| compound | case | theory | remark | result |
|---|---|---|---|---|
| bare (111) face of copper | reaction Ru(EtCp)2 → Ru(EtCp)* + EtCp* (Ru(EtCp)2 = bis(ethylcyclopentadienyl)ruthenium) at a full inhibitor layer of butylsilane (bound by SiH3(nBu) → SiC4H11* + ½ H2; 6.1 per nm²), in-plane cell area 1.48 nm², pressure of the gas 10 Pa | transition-state theory on rev-vdW-DF2//r²SCAN+rVV10 | not checked against measurements; a surface atom is drawn up, over an unknown barrier; from a constrained structure, not a true saddle; its electronic state is in doubt; the final products' energy is unknown; with estimated vibrations | log₁₀ of the net reaction rate per surface site (s⁻¹) at 150 °C, side reactions ignored -57.4; log₁₀ of the net reaction rate per surface site (s⁻¹) at 250 °C, side reactions ignored -46.5; log₁₀ of the net reaction rate per surface site (s⁻¹) at 350 °C, side reactions ignored -39.1 |
| bare Ru(0001) | reaction Ru(tmm)(CO)3 → Ru(tmm)(CO)2* + CO* (Ru(tmm)(CO)3 = tricarbonyl(trimethylenemethane)ruthenium) at a full inhibitor layer of butyl(dimethylamino)dimethylsilane (bound by SiMe2(nBu)(NMe2) → SiC8H20N* + ½ H2; 1.9 per nm²), 1.57 nm² cell, gas at 10 Pa | transition-state theory on r²SCAN+rVV10 | not checked against measurements; from a constrained structure, not a true saddle; the inhibitors move aside, over an unknown barrier; the rate leaves out the wait in a deeper state, so may be far too fast; the top may be a constrained point on the way into the layer; with estimated vibrations | k_B T² d ln k/dT for the reaction from the adsorbed state at 250 °C 0.28 eV; log10 A (s⁻¹), reaction from the adsorbed state, 250 °C 12.1; log10 of the rate constant from the adsorbed state in s⁻¹ at 250 °C 9.4; log10 of the rate constant of the reverse reaction in s⁻¹ at 250 °C -22.3; log10 of the reactive sticking probability at 250 °C -6.3 |
| Si-H-terminated α-cristobalite SiO2(101) (4.9 groups/nm²) | reaction Si-H* + Ru(PhEt)(Et-chd) → Si-Ru(PhEt)(Et-chd·H)* (Ru(PhEt)(Et-chd) = (1-ethyl-1,4-cyclohexadiene)(ethylbenzene)ruthenium), simulation cell cross-section 1.63 nm² | ωB97M-V//r²SCAN+rVV10 | r2SCAN+rVV10 missed its lab check on barriers; a lower path may exist | activation barrier from the adsorbed state 1.88 eV; transition-state level, with the zero of energy at the separated reactants 1.12 eV |
| amorphous HfO2 with 6.7 OH per nm² | reaction [C6H5FN]* + HfCl4 → Cl* + [C6H5FN]HfCl3 at a full inhibitor layer of FC6H4NH2 (bound by FC6H4NH2 + OH* → C6H5NF* + H2O; 3.3 per nm²), less one molecule per cell,, 1.19 nm² cell, gas at 10 Pa | transition-state theory on rev-vdW-DF2//r²SCAN+rVV10 | not checked against measurements; from a constrained structure, not a true saddle; one patch of a glass that a learned potential made; with estimated vibrations | log10 of the rate constant from the adsorbed state in s⁻¹ at 250 °C -0.2 |
| clean (100)-oriented TiN surface | reaction [C6H6N]* + Ru(EtCp)(NC4H4) → EtCp* + [C6H6N]Ru(NC4H4) (Ru(EtCp)(NC4H4) = (ethylcyclopentadienyl)(pyrrolyl)ruthenium) at a full inhibitor layer of aniline (bound by aniline → C6H6N* + ½ H2; 4.5 per nm²), simulation cell cross-section 1.78 nm² | optB88-vdW//r²SCAN+rVV10 | not checked against measurements; from a constrained structure, not a true saddle; its electronic state is in doubt | activation barrier from the adsorbed state 6.70 eV |
| bare (110) face of tungsten | MoCl5 adsorbed on a full inhibitor layer of phenol (bound by phenol → C6H5O* + ½ H2; 2.7 per nm²), in-plane cell area 1.48 nm², pressure of the gas 10 Pa | transition-state theory on r²SCAN+rVV10 | not checked against measurements; with estimated vibrations | log10 of the equilibrium site occupancy (fraction of sites) by the intact molecule at 400 °C, neglecting reactions 0.0 |